Computed values

amorphous-phase InGaZnO₄, O atom (bonded to 3 In and 1 Ga; 2.55 Å from the defect) at interstitial H (charge -1; as H on metal; nearest metals In at 1.9 Å, Zn at 2.1 Å, Ga at 2.1 Å, Zn at 2.3 Å and In at 3.1 Å)
functional: HSE06 on r2SCAN geometries
remark: such values missed their lab check; a learned potential made the glass; usually not the lowest form at this charge
NQCC C_Q for ¹⁷O: 1.75 MHz